At the HISS level, Hf substituting for Zr (8-fold site) in Zr5Pb3 in P63/mcm (1 in 20) shows an average DOS within approximately ±0.4 eV of the Fermi level of 0.438 states/eV per atom.

According to hybrid DFT (HSE06), Cs2CaCd2Te4 in C2/m has a calculated widest gap in the density of states around EF of 2.360 eV and a calculated highest occupied to lowest unoccupied eigenvalue gap of 2.360 eV.

According to hybrid DFT (HSE06), Zr4NbC4 in I4/m has a calculated band gap of 0.0 eV.

According to HISS, the point defect Au_Ag (14-fold site) in Ag4Zn3 in P6/mmm (25% Au) (remark: doubtful: the cells may differ in a second way, such as a distortion that only some of them made, so their differences needn't come from the stated change) has an average DOS within approximately ±0.4 eV of the Fermi level of 0.276 states/eV per atom.

Experimentally, Fe3Si (DO3, Fm-3m) has an ordered moment of 2.2 μB (for Fe, B site). According to DFT-LDA, Fe3Si (triiron silicide) in P4/mmm has an average DOS within approximately ±0.4 eV of the Fermi level of 0.859 states/eV per atom, a spin polarization ratio near the Fermi energy of 15.12 % and a maximum local spin moment of 2.237 Bohr magnetons.

According to DFT (r2SCAN), the point defect Sb_S (site 3 of 8) in ordered Mg0.25Hg0.125Zn0.625S in P3m1 (1 in 24) (remark: doubtful: the moment doesn't fit the electron count, so bands are partly filled on this k-mesh) has a total spin moment ms of the cell of 0.760 Bohr magnetons and a maximum local spin moment of 0.206 Bohr magnetons.

At the DFT (PBEsol) level, the (110) surface of Mo5Ir4Rh in P4/mmm (7.7 Å film) shows an average DOS within approximately ±0.2 eV of the Fermi level of 1.007 states/eV per atom.

According to rigid-ion Morse (force field), ordered Sr0.75Ca0.25ZrO3 in Pm has a mixing energy relative to SrZrO3 and CaZrO3 in the Pnma structure of 9.961 meV/atom.

At the hybrid DFT (HSE06) level, Cd6ZnS7 in F222 shows a calculated widest gap in the density of states around EF of 2.191 eV and a calculated highest occupied to lowest unoccupied eigenvalue gap of 2.191 eV.

At the HSE12s level, La3PdCu3 in C2 shows an average DOS within approximately ±0.4 eV of the Fermi level of 0.701 states/eV per atom.

At the DFT (PBEsol) level, the point defect Ge_Sn in AgGaSn2 in P4/mmm (5% Ge) (remark: doubtful) shows an average DOS within approximately ±0.4 eV of the Fermi level of 0.358 states/eV per atom.

At the hybrid DFT (HSE06) level, ordered Hg0.8Zn0.2S(100) in I-4m2 (4.1 Å film) shows a valence band maximum below the vacuum level of 6.0 eV.

At the DFT (r2SCAN) level, Hf4NiSn in P4/mcc shows an average DOS within approximately ±0.4 eV of the Fermi level of 0.996 states/eV per atom.

At the DFT (PBEsol) level, the point defect Cu_Fe in FeIr7 in I4/mmm (1 in 4) shows a cell length a of 5.383 angstrom, a c of 7.613 angstrom, a mean dopant–neighbour distance over the 12 closest atoms of 2.710 angstrom and an atomic volume change ΔΩ/Ω0 of 0.166 %.

According to hybrid DFT (HSE06), the point defect V_Y^× in Y2RhGa6 in P-3 (27-atom cell, from the pure elements) (remark: doubtful: it includes the strain energy of another functional's geometry) has an E_f of 2.9 eV.

At the PBEsol+DMFT level, the point defect v_O^× (site 5 of 8) in LiV3O8 (lithium trivanadate) in P21/m (48-atom cell) shows a largest lasting magnetic moment of any d shell in the paramagnetic regime of 0.421 Bohr magnetons and a maximum equal-time d-shell moment of 1.544 Bohr magnetons.

According to DFT (PBEsol), As substituting for Se in a sheet of Sn3S4Se2 (25% As) (remark: doubtful) has a total spin moment ms of the cell of 0.333 Bohr magnetons and a maximum local spin moment of 0.065 Bohr magnetons.

At the DFT-LDA level, Ag3Cu7(110) in P4mm (5.8 Å film) shows a calculated band gap of 0.0 eV.

According to hybrid DFT (HSE06), the point defect As_S (site 7 of 7) in MgZn6S7 in R3m (1 in 21) has a calculated widest gap in the density of states around EF of 1.431 eV, a total spin moment ms of the cell of 1 Bohr magnetons and a maximum local spin moment of 0.350 Bohr magnetons.

According to OFR2, BaZnAlSi2 in I-4m2 has an average DOS within approximately ±0.4 eV of the Fermi level of 0.371 states/eV per atom.

According to DFT (r2SCAN), Cr2SbTe6 in P-31m (remark: not the ground state) has a volume per atom of 29 A^3/atom.

According to PET-MAD-S 1.6 (machine-learned potential), Fr2KAlCl6(110) in Fm-3m (11.2 Å film) has a γ_surf of 0.2 J m⁻².

At the hybrid DFT (HSE06) level, the point defect Se_Pb^× (next to 5 Se and 1 Te) in ordered Pb3SnSe1.5Te2.5 in Amm2 (32-atom cell) shows a calculated widest gap in the density of states around EF of 0.371 eV and a calculated highest occupied to lowest unoccupied eigenvalue gap of 0.000 eV.

At the DFT (PBEsol) level, the point defect C_O (site 3 of 3) in thortveitite-type indium pyrosilicate (1 in 28) (remark: doubtful: the cell isn't fully relaxed) shows a total spin moment ms of the cell of 2 Bohr magnetons and a maximum local spin moment of 0.890 Bohr magnetons.

According to vdW-DF3-opt2, the (101) surface of AgCu3 in P4/nmm (8.0 Å film) (remark: doubtful: it includes the strain energy of another functional's geometry) has a γ_surf of 1.6 J m⁻².

At the hybrid DFT (HSE06) level, LaAgMo2O8 (silver lanthanum double molybdate) in I-4 shows a volume per atom of 14 A^3/atom.

At the hybrid DFT (HSE06) level, V4GeSiN2 in P-6m2 (remark: doubtful: the k-mesh, or the interpolation on it, may be too coarse) shows an average DOS within approximately ±0.4 eV of the Fermi level of 0.578 states/eV per atom.

At the hybrid DFT (HSE06) level, BaIr(11-20) in P63/mmc (10.9 Å film) shows an average DOS within approximately ±0.2 eV of the Fermi level of 0.843 states/eV per atom.

At the DFT (r2SCAN) level, Y2IrSi in Amm2 shows a formation energy from the elements of -1.0 eV per atom.

At the DFT (PBEsol) level, vanadium at the In position in chalcopyrite silver indium disulfide in I-42d (1 in 10) shows a total spin moment ms of the cell of 1.926 Bohr magnetons and a maximum local spin moment of 1.544 Bohr magnetons.

According to hybrid DFT (HSE06), V5W4Cr(110) in P4/mmm (4.3 Å film) has an average DOS within approximately ±0.2 eV of the Fermi level of 1.036 states/eV per atom.

According to DFT (r2SCAN), NbCoSi in F-43m has a volume per atom of 15 A^3/atom.